harmonic transition-state theory on r2SCAN+rVV10//rev-vdW-DF2 gives the bond scission of adsorbed CH3I that gives CH3* and I* on molybdenum (321) (remark: the same calculation in rev-vdW-DF2 missed its lab check on barriers) a base-10 logarithm of the forward reaction rate constant in s⁻¹ at 200 °C of 11.8, a base-10 logarithm of the forward reaction rate constant in s⁻¹ at 300 °C of 11.9, a base-10 logarithm of the forward reaction rate constant in s⁻¹ at 400 °C of 12.0, a log10 of the reverse rate constant in s⁻¹ at 300 °C, per site at unit coverages of -11.4 and a log10 of the reaction probability per gas-surface collision at 300 °C of 0.0.
harmonic transition-state theory on RPBE//rev-vdW-DF2 gives the reaction RuCl4* + Al* → RuCl3* + AlCl* on the Ru(0001) surface (remark: further bonds break past the saddle) a log10 of the forward rate coefficient in s⁻¹ per surface site at 200 °C, for unit coverages of the reactants of 8.9, a log10 of the forward rate coefficient in s⁻¹ per surface site at 300 °C, for unit coverages of the reactants of 9.5, a log10 of the forward rate coefficient in s⁻¹ per surface site at 400 °C, for unit coverages of the reactants of 10.0 and a log10 of the reverse rate constant in s⁻¹ at 300 °C, per site at unit coverages of 1.2.